* Li2NbO3 in C2/m: HSE06+SOC intrinsic σ/τ along the most conductive axis at 900 K 0.00052 ×10¹⁸ per Ω m s, second-largest eigenvalue of the σ/τ tensor at zero doping and 900 K 0.00037 ×10¹⁸ per Ω m s, undoped σ/τ along the least conducting axis at 900 K 0.00035 ×10¹⁸ per Ω m s
* Hg2CdTeSe2 in Cmc21: r2SCAN+SOC (remark: The undoped crystal's own electrons and holes change the coefficient by 10 μV/K or more up to 10¹⁹ per cm³ at 300 K, up to 10²⁰ at 600 K and up to 10²⁰ at 900 K, and the second set's often at heavier doping and lower temperature too. Those values, of which some even have their sign reversed, hang on the gap, and on giving electrons and holes the same relaxation time. r2SCAN usually makes a gap too narrow. HSE06 gives these bands a gap of 0.29 eV) intrinsic σ/τ along the a axis at 300 K 0.40 ×10¹⁸ per Ω m s, intrinsic σ/τ along the a axis at 600 K 1.1 ×10¹⁸ per Ω m s, intrinsic σ/τ along the a axis at 900 K 2.1 ×10¹⁸ per Ω m s, intrinsic electrical conductivity in the b direction divided by the relaxation time at 300 K 0.46 ×10¹⁸ per Ω m s, intrinsic electrical conductivity in the b direction divided by the relaxation time at 600 K 1.3 ×10¹⁸ per Ω m s, intrinsic electrical conductivity in the b direction divided by the relaxation time at 900 K 2.3 ×10¹⁸ per Ω m s